First-principles data

[rev-vdW-DF2//r2SCAN+rVV10] (100) surface of Si0.5Ge0.5 in the 2×1 reconstruction with one H at each end of every dimer, etch step (*Ge)(*Si)Si(OH)2 + H2O(g) → (*Ge)Si(OH)3 + *SiH (H2O breaking the Si-Si back bond; once the site has reacted with 1 H2O), at the Si that starts bonded to O at 1.64, O at 1.65, Si at 2.36 and Ge at 2.41 Å, whose 2.36 Å bond breaks, 1.22 nm² cell (remark: r2SCAN+rVV10 missed its lab check on barriers; one random arrangement of the alloy): energy barrier from the adsorbed reactants to the transition state = 1.28 eV, E(TS) − E(separated reactants) = 0.81 eV, activation energy of the reverse reaction = 1.62 eV